Calculated properties

amorphous-phase GeSe2, reaction Ge-Se + H2O → Ge-OH + H-Se of one molecule with one Ge-Se bond, at one 2.36 Å bond picked as typical, with the attacked Ge bonded to 4 Se, and the leaving Se to 2 Ge at an angle of 95° to the bond, with the molecule beside it, before it reacts by r²SCAN+rVV10 (remark: a learned potential made the glass) => d(Ge–Se) between the attacked and leaving atoms 2.36 Å, r(Ge_attacked–O_molecule) 6.47 Å, distance between the attacking molecule's oxygen and the transferring hydrogen 0.97 Å, leaving Se–transferred H separation 5.21 Å